When HfCl4 adsorbed on α-quartz SiO2(10-10) with 7.6 vicinal silanols per nm² (coverage 0.76 per nm², intact) is calculated with r2SCAN+rVV10, the deformation energy of the surface is 0.30 eV, the deformation energy of the adsorbate is 0.47 eV, the interaction energy of the deformed adsorbate and surface is -1.79 eV, the nonlocal dispersion term of the adsorption energy is -0.39 eV, the zero-point energy change on adsorption is 0.02 eV and the highest harmonic wavenumber of the adsorbate is 381 cm-1.
We ran r2SCAN+rVV10 on InCl$_{3}$ on the fully Si–H terminated Si(111) surface (coverage 0.87 per nm², intact) and found that its deformation energy of the surface is 0.06 eV, its deformation energy of the adsorbate is 0.08 eV, its interaction energy of the deformed adsorbate and surface is -0.76 eV, its nonlocal dispersion term of the adsorption energy is -0.27 eV, its zero-point energy change on adsorption is 0.01 eV and its highest harmonic wavenumber of the adsorbate is 372 cm-1.
When SiH3(NMe2) adsorbed on hydroxylated monoclinic HfO2(001), with 7.6 bridging OH per nm² (coverage 0.95 per nm², intact) is calculated with r2SCAN+rVV10 (remark: partly dissociated, with a bond stretched by over 18%), the deformation energy of the surface is 0.85 eV, the deformation energy of the adsorbate is 2.72 eV, the interaction energy of the deformed adsorbate and surface is -4.58 eV and the nonlocal dispersion term of the adsorption energy is -0.53 eV.
We ran r2SCAN+rVV10 on NH$_{2}$(ads) on bare α-phase Al$_{2}$O$_{3}$(0001) (coverage 0.73 per nm², intact) and found that its deformation energy of the surface is 0.39 eV, its deformation energy of the adsorbate is 0.03 eV, its interaction energy of the deformed adsorbate and surface is -2.14 eV, its nonlocal dispersion term of the adsorption energy is -0.11 eV, its zero-point energy change on adsorption is 0.15 eV and its highest harmonic wavenumber of the adsorbate is 3587 cm-1.